Simulation summary

An In atom (neighbours O at 2.13, 2.16, 2.16, 2.20, 2.24 and 2.25 Å; nearest metal Ga at 2.90 Å; 2.87 Å from the defect) at interstitial H (charge 0; as H on metal; nearest metals Zn at 1.7 Å, In at 2.7 Å, In at 2.9 Å, Zn at 2.9 Å and In at 3.5 Å) in amorphous In-Ga-Zn-O (In:Ga:Zn = 5:1:3) was studied in r2SCAN meta-GGA (remark: a learned potential made the glass; the structure isn't a minimum in HSE06; this method's Ga and In couplings were 30 to 70% too small in two measured radicals; the isotropic part lacks core polarization; this form is never the stable one in HSE06), where its isotropic ¹¹⁵In hyperfine coupling equals -43.6 MHz, its principal ¹¹⁵In hyperfine value (smallest in size) equals -42.5 MHz, its principal ¹¹⁵In hyperfine value (middle in size) equals -43.6 MHz and its principal ¹¹⁵In hyperfine value (largest in size) equals -44.7 MHz.
Within RPBE, a single Rh atom adsorbed on the bare (001) surface of W2N in the tetragonal β-Mo2N structure (remark: the same calculation in r2SCAN+rVV10 missed its lab check on metal adatoms; the surface is metastable, as it has a lower form) is found to have an adsorption energy from the free atom (negative if bound) of -5.120 eV.
one phosphorus atom incorporated on the nickel sublattice of NiSi at 0.5 Å below the Ni/Si-terminated (111) face (phosphorus atom shifts off its nominal site on relaxing, crystal axes b < a < c) was studied in rev-vdW-DF2 (remark: this method missed its lab check on pure metals), where its substitution energy (P taken from gaseous PH3 minus 3/2 H2, Ni returned to ferromagnetic solid Ni) equals 0.34 eV and its segregation energy (from the like site 4.0 Å deep, negative if this site is favored) equals -1.92 eV.
A Zn atom (bonded to 4 O; 2.38 Å from the defect) at interstitial H (charge +1; as a hydroxyl; nearest metals Zn at 2.4 Å, Zn at 2.4 Å, In at 2.6 Å, Zn at 2.8 Å and Zn at 2.9 Å) in amorphous In-Ga-Zn-O (In:Ga:Zn = 3:1:1) was studied in LAK on r2SCAN geometries (remark: such values missed their lab check; a learned potential made the glass), where its quadrupole coupling C_Q of ⁶⁷Zn equals 23.2 MHz.
Within DFT (PBEsol), wurtzite ZnO with Ca on 25% of the cation sites (stress-free, one quasi-random Zn36Ca12O48 cell) (remark: not checked against measurements) is found to have an electromechanical coupling kt² of 18.4 %.
The reaction SiMe3(NMe2) → SiMe3* + NMe2* (dissociative adsorption) on bare α-quartz SiO2(0001), closed by siloxane bridges (in-plane supercell area 1.44 nm²) was studied in RPBE//r2SCAN+rVV10 (remark: not checked against measurements), where its adsorption energy before reaction (negative if bound) equals 0.37 eV.
Within r2SCAN+rVV10, the reaction [C2H5O]* + HfCp(NMe2)3 → NMe2* + [C2H5O]Hf(C5H5)(NMe2)2 (HfCp(NMe2)3 = (cyclopentadienyl)tris(dimethylamido)hafnium) at a full inhibitor layer of ethanol (bound by EtOH + OH* → C2H5O* + H2O; 5.9 per nm²), less one molecule per cell, on OH-terminated amorphous HfO2 (6.7 OH nm⁻²) (in-plane cell area 1.19 nm²) (remark: not checked against measurements; a higher saddle may lie on the way; from a constrained structure, not a true saddle; one patch of a glass that a learned potential made; the constraint may raise the top) is found to have a transition-state energy (relative to the separated reactants) of 1.89 eV and an activation barrier (from the adsorbed state) of 2.82 eV.
Within r2SCAN+rVV10//rev-vdW-DF2, the surface reaction Al(N(CH3)2)I2(ads) → AlI2(ads) + N(CH3)2(ads) on the Al termination of Al3Ti(110) (remark: the same calculation in rev-vdW-DF2 missed its lab check) is found to have an activation barrier from the adsorbed reactant of 0.91 eV and an energy of the transition state relative to the gas-phase reactant of -1.89 eV.
adsorbed Ti(HF)(NH)F2 on N/Ti-terminated TiN(100) was studied in r2SCAN+rVV10//rev-vdW-DF2 (remark: the same calculation in rev-vdW-DF2 missed its lab check; some starts fell apart, so it may be short-lived), where its formation energy (against Ti(s), HF(g), NH3(g) and H2(g)) equals -6.14 eV.
Within PBE0-D3(BJ)//ωB97X-D3(BJ), gaseous Si(SiH3)F (name: fluoro(silyl)silicon) is found to have a vertical ionization energy of 8.50 eV and an adiabatic ionization energy of 8.12 eV.
the reaction Ru(CO)4(g) + 6 Al(CH3)3(g) → RuAl6(s) + 4 CO(g) + 18 CH3(g) was studied in r2SCAN+rVV10//rev-vdW-DF2 (remark: this method missed its lab check, putting depositions too far uphill), where its electronic reaction energy equals 28.82 eV, its reaction free energy with each gas at 1 bar (200 °C) equals 17.79 eV, its reaction free energy with each gas at 1 bar (300 °C) equals 15.84 eV and its reaction free energy with each gas at 1 bar (400 °C) equals 13.92 eV.
The reaction Zn(OCH3)* + F* → Zn vacancy + ZnF(OCH3)(g) at a top Zn atom (originally bonded to 4 F and 1 O) on (10-10) surface of fluorinated wurtzite-type ZnO, 11.9 F atoms/nm² (1.34 nm² slab cell) was studied in HSE06-D3(BJ)//r2SCAN+rVV10 (remark: not checked against measurements; the surface is metastable, as it has a lower form), where its desorption energy of the etch product equals 3.02 eV.
A Zn atom (neighbours O at 1.94, 1.97, 1.97 and 2.04 Å; nearest metal Zn at 2.97 Å; 2.79 Å from the defect) at interstitial H (charge 0; as H on metal; nearest metals Zn at 1.8 Å, Zn at 1.9 Å, Zn at 2.2 Å, Zn at 2.6 Å and Zn at 2.8 Å) in amorphous Ga-Zn-O with Ga:Zn = 1:1 was studied in LAK on r2SCAN geometries (remark: a learned potential made the glass; the structure isn't a minimum in HSE06; this form is never the stable one in HSE06), where its net s spin on the atom (in its PAW sphere) equals -0.002 electrons, its net p spin on the atom (in its PAW sphere) equals -0.001 electrons and its net d spin on the atom (in its PAW sphere) equals 0.003 electrons.
Within PBEsol ΔSCF on r2SCAN+rVV10 geometries, a C atom (in a molecule with no bond to the surface; bonded to 2 H and 2 C; one of 2 alike) of intact adsorbed Ru(EtCp)2 on bare NiAl(110) (coverage 1.08 per nm²) (remark: not checked against measurements; the hole is probably overscreened in this small cell) is found to have a core-level C 1s binding-energy shift (relative to C bonded to 2 H and 2 C in gaseous Ru(EtCp)2, after adding the adsorbate-free surface's work function) of -0.38 eV.
Within ωB97M(2)//PBE0-D3(BJ), the gas-phase reaction Zn(C2H5)F → Zn(C2H5) + F (remark: not checked against measurements) is found to have a reaction enthalpy at 298 K of 535.1 kJ/mol.
Within HSE06 on r2SCAN geometries, an O atom (bonded to 4 Zn; 2.66 Å from the defect) at an O vacancy holding two H (charge 0; as two H on metals; the missing O was bonded to 2 Ga and 1 Zn; nearest metals Zn at 1.9 Å, Ga at 1.9 Å, Ga at 2.1 Å, Ga at 3.0 Å and Ga at 3.1 Å) in amorphous In-Ga-Zn-O (In:Ga:Zn = 1:1:4) (remark: such values missed their lab check; a learned potential made the glass; includes a lasting rearrangement of the glass) is found to have a quadrupole coupling C_Q of ¹⁷O of 2.88 MHz.
gaseous IF7 (name: iodine heptafluoride) was studied in r2SCAN-D4//ωB97X-D3(BJ) (remark: not checked against measurements), where its vertical ionization energy equals 12.92 eV, its adiabatic ionization energy (the cation is in loosely held pieces) equals 11.95 eV, its vertical electron affinity equals 3.49 eV, its adiabatic electron affinity equals 4.98 eV and its anion vertical detachment energy equals 5.46 eV.
the second transition state in the aqueous cleavage of the Si-O bond of Si(NH2)(OH)2-OSiH3 (a cluster model of silicon oxynitride) by water (3 further explicit waters, in pure water, associative path; at this point: Si-O breaks) was studied in ωB97M-V/SMD//B3LYP-D4, where its Si-O Wiberg bond order (bond to the leaving group) equals 0.11, its intrinsic atomic orbital charge on the central Si equals 1.91 e and its intrinsic atomic orbital charge on the leaving O equals -1.04 e.
Within DFT-LDA, tetragonal (P42/nmc) ZrO2 with Ga on 6.25% of the cation sites and compensating vacancies on 1.56% of the O sites (clamped to the polar phase's (111) plane at -3% biaxial strain, in its own lowest orientation, one quasi-random Zr30Ga2O63 cell) (remark: not checked against measurements) is found to have a mean optical permittivity of 5.44.
Within ωB97M-V/SMD//B3LYP-D4, the aqueous cleavage of the Si-O bond of Si(CH3)3-OSi(OH)3 (a cluster model of a silylated oxide or low-k film) by water (helped by H3PO4) (3 further explicit waters, etchant at 1 mol/L, direct path with no adduct) (remark: this method missed its lab check) is found to have a Gibbs energy barrier at 25 °C (largest rise from the reactants or any minimum reached first) of 94.2 kJ/mol, a log10 of the Eyring rate per bond in s⁻¹ (25 °C, 1 mol/L of etchant) of -3.7 and a log10 of the second-order Eyring rate constant per bond in L mol⁻¹ s⁻¹ (25 °C, dilute limit) of -3.7.
Within RPBE//rev-vdW-DF2, the reaction cyclo[C(CH2CH3)(SiCl2)CHCHCHCH]* → cyclo[C(CH2CH3)(SiCl)CHCHCHCH]* + Cl* on Si-terminated NiSi2(111) (remark: not checked against measurements) is found to have a reaction energy (each species adsorbed separately) of -0.44 eV.
C54 TiSi2(001) under a thin melt-quenched SiO2 layer deposited with about 4 extra O atoms per nm² (layer of 42 atoms per nm², mean of 2 samples, 157 Å² surface cell, with a the shortest axis and c the longest) was studied in PBEsol + Boltzmann transport (remark: the same calculation in r2SCAN missed its lab check on pure metals; a learned potential made the layer; the bare face reconstructs in this cell), where its diffuseness 1 - p of electron scattering (share of drift momentum lost, 0 if specular) equals 0.822, its added resistivity times thickness per surface of a thick film (averaged over current directions) equals 13.55 μΩ cm nm, its added resistivity times thickness per surface of a thick film (current along [100]) equals 15.43 μΩ cm nm and its added resistivity times thickness per surface of a thick film (current along [010]) equals 11.67 μΩ cm nm.
A top Zn atom (originally bonded to 4 Cl) carrying 1 acac (the surface has 1 Cl fewer) on δ-phase ZnCl2(100) (1.82 nm² slab cell) was studied in r2SCAN+rVV10, where its Bader charge of the Zn atom equals 1.24 e, its total Bader charge of the ligands equals -0.63 e, its outward displacement of the Zn atom equals -0.15 Å, its length of the Zn atom's shortest bond to the surface equals 2.25 Å and its number of the Zn atom's remaining bonds to the surface equals 3.
A N-on-O substitution next to a Sn-on-Ga substitution in InGaZnO4 [P2/m] (Ga and Zn ordered in rows, charge +1, spin 1/2, on the O site with 2 Ga and 2 Zn at a mean 2.03 Å, about C1 symmetry, nucleus: O with 1 Zn at 1.99 Å and 3 In at 2.16 to 2.17 Å, 2.89 Å from the atom with the most spin) was studied in PBEsol on HSE06 geometries, where its isotropic ¹⁷O hyperfine coupling a equals -8.28 MHz, its axial ¹⁷O hyperfine coupling b (A∥ = a + 2b) equals -8.34 MHz, its quadrupole coupling eQVzz/h of ¹⁷O equals 0.18 MHz and its net spin on the atom (in its Voronoi cell) equals 0.050 electrons.
(Y, Ta) co-doped anatase TiO2 (1 Y_Ti + 1 Ta_Ti in 8 f.u.) (lowest-energy configuration found, zero stress, space group P1, axes of the ideal anatase cell with a ≤ b) was studied in DFT-LDA (remark: not checked against measurements), where its lattice constant a equals 3.756 Å, its lattice constant b equals 3.802 Å, its lattice constant c equals 10.028 Å, its volume per formula unit equals 35.80 Å³ and its largest deviation of a cell angle from 90° equals 0.7 degrees.
As on the Ga site next to a C-on-As substitution in GaAs (charge -1, C3v symmetry, local vibrational mode: the highest of 2, 2-fold degenerate) was studied in PBEsol at r2SCAN's lattice (remark: the cell may be too small), where its harmonic wavenumber (64-site cell, one k-point) equals 524 cm-1.
Within ωB97M-V//ωB97X-D3(BJ), the gas-phase dissociation MoO2Cl(NEtMe)⁻ → MoO2(NEtMe) + Cl⁻ (remark: not checked against measurements) is found to have a dissociation energy at 0 K of 2.45 eV.
Lu-substituted Al0.75Sc0.25N in the layered hexagonal phase, kept flat, with Lu at 4.17% cation-site occupancy (unstressed, disorder represented by a single Al34Sc12Lu2N48 quasirandom cell) was studied in HSE06 on r2SCAN+rVV10 geometries (remark: this method missed its lab check), where its calculated band gap (counting any defect levels) equals 2.95 eV.
Within r2SCAN+rVV10, a C atom (bonded to 2 C and F, and to 2 Mo of the surface) of intact adsorbed hexafluorobutadiene on bare Mo(110) surface (adsorbate coverage of 0.89 per nm²) (remark: at best metastable, as a reacted form is lower) is found to have a shortest bond length C-C of 1.43 Å, a longest bond length C-C of 1.52 Å, a bond length C-F of 1.54 Å, a shortest bond length C-Mo (to the surface) of 2.31 Å, a longest bond length C-Mo (to the surface) of 2.33 Å and a height above the adsorbate-free surface's top heavy atom of 1.9 Å.
Within LAK on r2SCAN geometries, an In atom (bonded to 5 O at 2.11 to 2.27 Å) in amorphous In-Ga-Zn-O (In:Ga:Zn = 2:1:1) (quenched sample no. 5, free of defects) (remark: such values missed their lab check, which had only other elements; a learned potential made the glass) is found to have a quadrupole coupling C_Q of ¹¹⁵In of 234 MHz.
Tetrakis(dimethylamido)hafnium adsorbed on a full inhibitor layer of butanethiol (bound by BuSH + OH* → C4H9S* + H2O; 3.0 per nm²) on hydroxylated monoclinic ZrO2 (-111) surface with a bridging OH density of 4.5 nm⁻² (in-plane cell area 1.33 nm²) was studied in r2SCAN+rVV10 (remark: not checked against measurements), where its molecular adsorption energy (negative if bound) equals -1.01 eV.
Within r2SCAN meta-GGA, F-43m InP containing 3.1×10²⁰ cm⁻³ of Cd_In defects (1.56% of In sites) (neutral dopants in a periodic supercell, lattice constants fixed at the undoped r2SCAN+rVV10 values, without SOC) (remark: the same calculation in HSE06 missed its lab check) is found to have a calculated change in the band gap (undoped host with as many holes in jellium) of 0.006 eV, a rise of the absorption edge (undoped host with as many holes in jellium) of 0.219 eV, an optical effective mass (undoped host with as many holes in jellium) of 0.497 m_e and a unscreened plasma energy (undoped host with as many holes in jellium) of 0.922 eV.